DFT results

hexagonal elpasolite GaNaCs2F6 by DFT-HSE06 → electronic permittivity 2.17, refractive index 1.47, birefringence 0.006, reflectance below the gap 0.037, electronic polarisability 11.3 Å³ per formula unit
Cs2PbCl6 (space group Fm-3m) by DFT-HSE06 → electronic permittivity 3.07, refractive index 1.75, birefringence 0.000, reflectance below the gap 0.075, electronic polarisability 27.1 Å³ per formula unit
hexagonal YO3H3 by DFT-HSE06 → electronic permittivity 3.00, refractive index 1.73, birefringence 0.049, reflectance below the gap 0.072, electronic polarisability 5.76 Å³ per formula unit
orthorhombic NiMgSiO4 (space group Pnma) by r2SCAN+U and HSE06 → electronic permittivity 3.07, ionic permittivity 3.93, refractive index 1.75, birefringence 0.102, reflectance below the gap 0.075, electronic polarisability 7.00 Å³ per formula unit
CsSb(PO4)2 (space group P-3) by DFT-r2SCAN → electronic permittivity 2.62, ionic permittivity 3.80, refractive index 1.62, birefringence 0.001, reflectance below the gap 0.056, electronic polarisability 15.8 Å³ per formula unit
orthorhombic PdAg2O2 (space group Immm) by DFT-r2SCAN → electronic permittivity 9.84, ionic permittivity 12.8, refractive index 3.14, birefringence 0.254, reflectance below the gap 0.267, electronic polarisability 12.1 Å³ per formula unit
triclinic Zr3Gd4O12 (space group P1) by DFT-HSE06 → electronic permittivity 4.12, refractive index 2.03, birefringence 0.039, reflectance below the gap 0.115, electronic polarisability 31.2 Å³ per formula unit
elpasolite AlLiNa2H6 by DFT-HSE06 → electronic permittivity 3.35, refractive index 1.83, birefringence 0.000, reflectance below the gap 0.086, electronic polarisability 10.1 Å³ per formula unit
Sr2VN3 (space group C2/c) by DFT-HSE06 → electronic permittivity 5.75, refractive index 2.40, birefringence 0.159, reflectance below the gap 0.169, electronic polarisability 14.1 Å³ per formula unit
trigonal NiY6Si2S14 (space group P3) by r2SCAN and PBEsol+U → electronic permittivity 7.52, ionic permittivity 9.71, refractive index 2.74, birefringence 0.005, reflectance below the gap 0.217, electronic polarisability 77.4 Å³ per formula unit
rhombohedral Mg2TeS (space group R3m) by DFT-HSE06 → electronic permittivity 4.50, refractive index 2.12, birefringence 0.022, reflectance below the gap 0.129, electronic polarisability 14.2 Å³ per formula unit
orthorhombic TaCoSr4O8 (space group Cmmm) by r2SCAN+U → electronic permittivity 4.44, ionic permittivity 11.3, refractive index 2.11, birefringence 0.026, reflectance below the gap 0.127, electronic polarisability 24.0 Å³ per formula unit
orthorhombic CuCaO2 (space group Cmmm) by DFT-HSE06 → electronic permittivity 5.50, refractive index 2.35, birefringence 0.514, reflectance below the gap 0.162, electronic polarisability 6.88 Å³ per formula unit
CoAsS (space group Pca21) by DFT-HSE06 → electronic permittivity 14.6, refractive index 3.83, birefringence 0.077, reflectance below the gap 0.343, electronic polarisability 8.42 Å³ per formula unit
triclinic TcH3C2O2Cl2 (space group P-1) by DFT-HSE06 → electronic permittivity 3.45, refractive index 1.86, birefringence 0.256, reflectance below the gap 0.090, electronic polarisability 14.4 Å³ per formula unit
rhombohedral LaKTe2 (space group R-3m) by DFT-HSE06 → electronic permittivity 5.49, refractive index 2.34, birefringence 0.320, reflectance below the gap 0.161, electronic polarisability 22.0 Å³ per formula unit
monoclinic CeLiO2 (space group P2_1/c) by r2SCAN+U and HSE06 → electronic permittivity 4.08, ionic permittivity 17.2, refractive index 2.02, birefringence 0.015, reflectance below the gap 0.114, electronic polarisability 6.14 Å³ per formula unit
triclinic Na2KP3O9 (space group P-1) by DFT-r2SCAN → electronic permittivity 2.30, ionic permittivity 3.65, refractive index 1.52, birefringence 0.026, reflectance below the gap 0.042, electronic polarisability 14.3 Å³ per formula unit
monoclinic Mg2P2Se6 (space group C2/m) by DFT-HSE06 → electronic permittivity 5.77, refractive index 2.40, birefringence 0.442, reflectance below the gap 0.170, electronic polarisability 35.3 Å³ per formula unit
monoclinic Na2Sb4O7 (space group C2/c) by DFT-HSE06 → electronic permittivity 3.59, refractive index 1.89, birefringence 0.164, reflectance below the gap 0.096, electronic polarisability 26.4 Å³ per formula unit
trigonal Dy2O2S (space group P-3m1) by DFT-HSE06 → electronic permittivity 4.59, refractive index 2.14, birefringence 0.010, reflectance below the gap 0.132, electronic polarisability 10.6 Å³ per formula unit
trigonal Zn3CdO4 (space group P3m1) by DFT-HSE06 → electronic permittivity 4.07, refractive index 2.02, birefringence 0.054, reflectance below the gap 0.114, electronic polarisability 12.4 Å³ per formula unit
Na(N2H4)2(BH4) (space group Cc) by DFT-r2SCAN → electronic permittivity 2.34, ionic permittivity 2.38, refractive index 1.53, birefringence 0.018, reflectance below the gap 0.044, electronic polarisability 11.0 Å³ per formula unit
tetragonal NiZnCuF6 (space group P4_2nm) by r2SCAN+U and HSE06 → electronic permittivity 2.44, ionic permittivity 3.68, refractive index 1.56, birefringence 0.013, reflectance below the gap 0.048, electronic polarisability 7.82 Å³ per formula unit
orthorhombic MgN2H6Br2 (space group Pnma) by r2SCAN and r2SCAN+rVV10 → electronic permittivity 2.81, ionic permittivity 2.61, refractive index 1.68, birefringence 0.024, reflectance below the gap 0.064, electronic polarisability 12.3 Å³ per formula unit
SrTa2O6 (space group C2/m) by DFT-HSE06 → electronic permittivity 3.45, refractive index 1.86, birefringence 0.162, reflectance below the gap 0.090, electronic polarisability 14.2 Å³ per formula unit
Ho3GaS6 (space group Cmc21) by DFT-r2SCAN → electronic permittivity 6.02, ionic permittivity 6.79, refractive index 2.45, birefringence 0.059, reflectance below the gap 0.177, electronic polarisability 33.6 Å³ per formula unit
orthorhombic GaIn3F6 (space group Fmmm) by DFT-HSE06 → electronic permittivity 4.36, refractive index 2.09, birefringence 0.478, reflectance below the gap 0.124, electronic polarisability 22.4 Å³ per formula unit
rhombohedral GaTe (space group R-3m) by r2SCAN and r2SCAN+rVV10 → electronic permittivity 8.65, ionic permittivity 1.83, refractive index 2.94, birefringence 0.359, reflectance below the gap 0.243, electronic polarisability 10.4 Å³ per formula unit [experiment: GaTe (C2/m): electronic permittivity 6.2]
tetragonal HfZnN2 (space group I4_1/amd) by DFT-r2SCAN (remark: has imaginary modes) → electronic permittivity 8.55, refractive index 2.92, birefringence 0.064, reflectance below the gap 0.240, electronic polarisability 7.75 Å³ per formula unit, highest polar longitudinal frequency 697 cm-1
orthorhombic K2SnCl4·H2O (space group Pnma) by DFT-r2SCAN → electronic permittivity 2.90, ionic permittivity 7.05, refractive index 1.70, birefringence 0.089, reflectance below the gap 0.068, electronic polarisability 21.1 Å³ per formula unit
K5CuAs2 (space group P63/mmc) by r2SCAN and r2SCAN+rVV10 (remark: has imaginary modes) → electronic permittivity 5.46, ionic permittivity 6.24, refractive index 2.34, birefringence 0.443, reflectance below the gap 0.160, electronic polarisability 37.2 Å³ per formula unit